| formula | space group | case | method | energy relative to the unstrained cell [meV/atom] | mean in-plane stress, positive in tension [GPa] |
|---|---|---|---|---|---|
| Al$_2$B$_3$N$_5$ | I$\bar{4}$m2 | +1% biaxial strain in the (100) plane | r2SCAN meta-GGA | 3.315 | 7.411 |